crystal	symmetry	case	functional	remark	result
Si(100)-(2×1):Cl with one Cl per dimer atom	-	etch step (*Si)2(*SiCl)SiCl + CF3(g) → (*Si)(*SiCl)SiCl(CF3) + *Si• (CF3• breaking the Si-Si back bond), 1.18 nm² slab model	r²SCAN+rVV10	-	Si-C distance at the transition state (a bond that the reaction forms) 2.63 Å; TS bond distance of the Si–Si bond cleaved in the reaction 2.45 Å
excess Ru atom in non-crystalline SrTiO3	-	net charge 0, mean of per-cell minimum-energy sites	PBEsol on r²SCAN geometries	not checked against measurements; a learned potential made the glass	E_sol vs. bulk Ru 2.55 eV; solution energy (atomic Ru reference) -5.22 eV
hydroxylated m-HfO2(-111) (2.3 terminal OH, 2.3 bridging OH and 2.3 H2O nm⁻²)	-	reaction O-H* + Hf(NMe2)4 → O-Hf(NMe2)3* + HNMe2 (first ligand exchange), lateral cell size 1.31 nm²	r²SCAN+rVV10	-	saddle-point distance R(H···N) of the bond formed in the reaction 1.95 Å; saddle-point distance R(Hf···O) of the bond formed in the reaction 2.35 Å; TS bond length of the scissile O-H bond 0.99 Å; TS bond length of the scissile Hf-N bond 2.11 Å
gas-phase dissociation Te(OH)(OtBu) → Te(OH) + OtBu	-	-	PBE0-D3(BJ)//ωB97X-D3(BJ)	not checked against measurements	BDE at 0 K 2.34 eV
anatase TiO2 with 1 Sb for Ti and 1 N for O in 16 formula units	-	lowest arrangement found, stress-free, space group Pm, the ideal anatase cell's axes a ≤ b	r²SCAN+rVV10	not checked against measurements	lattice parameter along the a axis 3.781 Å; length of lattice vector b 3.791 Å; length of lattice vector c 9.595 Å; V/Z 34.39 Å³
amorphous Si4O5N2 network	-	reaction Si-N + HCl → Si-Cl + H-N of one molecule with one Si-N bond, one site chosen for a low TS energy: bond length 1.75 Å, Si under attack bound to 2 O and 2 N, departing N bound to 3 Si at 115° and 129° from the bond	r²SCAN on r²SCAN+rVV10 geometries	the same calculation in r2SCAN+rVV10 missed its lab check on reaction energies; a learned potential made the glass; the attacked bond doesn't fully break	Δ_rE relative to the infinitely separated molecule and glass, negative if exoergic 0.04 eV
hydroxylated α-Al2O3(0001), with 15.3 bridging OH per nm²	-	Al atom (in C4H10AlO3; bonded to 2 C and O, and to 2 O of the surface) of the adsorbed product of the step O-AlEt2* + O3 → O-AlEt(CH2CH2-OOOH)* (earlier: AlEt3 monomer binds at O-H and loses Et as C2H6), coverage 0.73 per nm²	r²SCAN ΔSCF on r²SCAN+rVV10 geometries	not checked against measurements; the product may have lower forms	ΔE_B(Al 2p3/2) vs. gas-phase Al(C2H5)3 (Al bonded to 3 C) -1.69 eV; initial-state part of the Al 2p3/2 shift (relative to Al bonded to 3 C in gaseous AlEt3) -0.73 eV; final-state (screening) part of the Al 2p3/2 shift (relative to Al bonded to 3 C in gaseous AlEt3) -0.96 eV
amorphous oxide with a metal composition of In:Ga:Zn = 1:2:1	-	H atom (neighbours In at 1.79 Å (which has 5 O), Ga at 2.02 Å (5 O), Zn at 2.04 Å (4 O); nearest O at 2.37 and 2.41 Å) at an O vacancy with one H 3.8 Å away (charge 0; as H on metal; the missing O was bonded to 1 In and 2 Ga; the metals nearest to the vacant site are In at 1.5 Å, Ga at 1.8 Å, Zn at 2.3 Å, Ga at 2.8 Å and Zn at 3.7 Å)	LAK on r²SCAN geometries	not checked against measurements; a learned potential made the glass; this form is never the stable one in HSE06	Fermi contact term of the ¹H hyperfine interaction 18.5 MHz; principal value of A(¹H) with the smallest magnitude 17.5 MHz; principal ¹H hyperfine coupling constant of intermediate magnitude 17.8 MHz; ¹H A-tensor principal value (largest by absolute value) 20.1 MHz
amorphous In-Zn oxide (In:Zn = 2:1)	-	O atom (bonded to 3 In; 3.44 Å from the defect) at an O vacancy holding one H (charge +1; as H on metal; the missing O was bonded to 3 In; nearest metals In at 2.0 Å, In at 2.3 Å, In at 2.4 Å, In at 3.1 Å and In at 3.2 Å)	r²SCAN	such values missed their lab check; a learned potential made the glass; the structure isn't a minimum in HSE06	NQCC C_Q for ¹⁷O 5.65 MHz; quadrupolar asymmetry parameter η_Q 0.37
amorphous GeSe network	-	one H2 molecule, transition state at a single cell's bottleneck: centre to nearest atom of the empty glass 2.11 Å, shortest guest–glass separation H···Se 2.54 Å	r²SCAN+rVV10	a learned potential made the glass	guest harm. vib. freq. (highest, glass fixed) 4310 cm^-1; 2nd highest harmonic frequency of the guest (host atoms fixed) 680 cm^-1; 3rd highest harmonic vibrational wavenumber of the guest in the rigid glass 480 cm^-1; 4th highest harmonic frequency of the guest (host atoms fixed) 430 cm^-1; 5th highest harmonic frequency of the guest (host atoms fixed) 290 cm^-1
rhodium silicide	#62	Sb_Si	r²SCAN	-	Bader charge on Sb 0.59 e; Sb magnetic moment 0 μ_B; relaxation volume 9.9 Å³; minimum Sb-Rh distance 2.54 Å; minimum Sb-Si distance 2.78 Å
reaction WH2Cp2* + H* → WH2(Cp)* + CpH* on W(110)	-	-	harmonic transition-state theory on optB88-vdW//rev-vdW-DF2	the same calculation in rev-vdW-DF2 missed its lab check on barriers; the saddle is only one stage's, and another may be higher; the barrier may be far too high, as the path may not begin at the reactant's lowest pose; DFT didn't follow the whole path	lg(k_rev/s⁻¹) at 300 °C, site-normalised, unit coverages 3.3